Calculations on a substitutional titanium impurity at the manganese site (site 2 of 3) in rhombohedral VMn3Se6 in R3 (1 in 9) with DFT (r2SCAN) (remark: not the ground state) yield a mean density of states in a window of roughly ±0.4 eV centred on E_F of 0.401 states/eV per atom, a near-E_F spin polarization of 98.57 %, a cell spin magnetic moment of 39 Bohr magnetons and a largest single-site spin moment (m_max) of 4.146 Bohr magnetons. Calculations on a neutral vacant silicon site in orthorhombic TiFeSi in Pnma (24-atom cell) with hybrid DFT (HSE06) yield a mean density of states in a window of roughly ±0.4 eV centred on E_F of 0.295 states/eV per atom. Calculations on monoclinic Ru3PtPd2Si3 in Pm with r2SCAN+SOC yield a mean density of states in a window of roughly ±0.4 eV centred on E_F of 0.642 states/eV per atom. Calculations on tetragonal Sr2RuPt3Ge4 in P-4m2 with hybrid DFT (HSE06) yield a mean density of states in a window of roughly ±0.4 eV centred on E_F of 0.329 states/eV per atom. With hybrid DFT (HSE06), we obtain for a neutral vacant gold site in cubic AuCu7 in Fm-3m (32-atom cell) a mean density of states in a window of roughly ±0.4 eV centred on E_F of 0.232 states/eV per atom. Calculations on a substitutional scandium impurity at the titanium site in monoclinic titanium trialuminide (TiAl3) in C2/m (1 in 9) with DFT-PBEsol (remark: doubtful: it relaxed to a cell whose proportions differ from the given one's by over 8%) yield a mean density of states in a window of roughly ±0.4 eV centred on E_F of 0.563 states/eV per atom. With DFT-PBEsol, we obtain for Mg substituting for Nb (site 2 of 2) in NbIr in Pmma (1 in 12) a mean density of states in a window of roughly ±0.4 eV centred on E_F of 0.756 states/eV per atom. With rev-vdW-DF2, we obtain for neutral interstitial tin in trigonal NbSnPtS6 in P3m1 (36-atom cell) a mean density of states in a window of roughly ±0.4 eV centred on E_F of 0.250 states/eV per atom. With DFT-PBEsol, we obtain for a substitutional indium impurity at the molybdenum site in trigonal MgMoF6 in P-31c (1 in 6) a mean density of states in a window of roughly ±0.4 eV centred on E_F of 0.428 states/eV per atom, a near-E_F spin polarization of 99.95 %, a cell spin magnetic moment of 9 Bohr magnetons and a largest single-site spin moment (m_max) of 1.153 Bohr magnetons. With rMS-RPBEl, we obtain for a neutral vacant iridium site in tetragonal Mg4IrCu3 in P4/mmm (32-atom cell) a mean density of states in a window of roughly ±0.4 eV centred on E_F of 0.354 states/eV per atom. Calculations on Sn substituting for Ti in TiAu2 in I4/mmm (20% Sn) with HISS yield a mean density of states in a window of roughly ±0.4 eV centred on E_F of 0.194 states/eV per atom, a near-E_F spin polarization of -11.59 %, a cell spin magnetic moment of 4.173 Bohr magnetons and a largest single-site spin moment (m_max) of 0.978 Bohr magnetons. Calculations on neutral interstitial titanium in orthorhombic ordered Hf0.5Ti1.5Ga in Pmc21 (24-atom cell) with DFT-PBEsol yield a mean density of states in a window of roughly ±0.4 eV centred on E_F of 1.092 states/eV per atom. With vdW-DF2, we obtain for a substitutional chlorine impurity at the sulfur site in cubic chromium disulfide (CrS2) in Pa-3 (12.5% Cl) a mean density of states in a window of roughly ±0.4 eV centred on E_F of 0.308 states/eV per atom, a near-E_F spin polarization of 33.56 %, a cell spin magnetic moment of 9.083 Bohr magnetons and a largest single-site spin moment (m_max) of 2.624 Bohr magnetons. With DFT (r2SCAN), we obtain for a neutral vacant tantalum site in orthorhombic TaCuGaAl in Pmmm (32-atom cell) a mean density of states in a window of roughly ±0.4 eV centred on E_F of 0.268 states/eV per atom. With DFT-PBEsol, we obtain for a substitutional scandium impurity at the titanium site (site 1 of 3) in monoclinic Ti5Sn2 in C2/m (1 in 20) a mean density of states in a window of roughly ±0.4 eV centred on E_F of 1.126 states/eV per atom. Calculations on a substitutional rhenium impurity at the bismuth site (site 1 of 2) in rhombohedral barium bismuth oxide in R-3 (1 in 6) with DFT-PBEsol yield a mean density of states in a window of roughly ±0.4 eV centred on E_F of 0.019 states/eV per atom.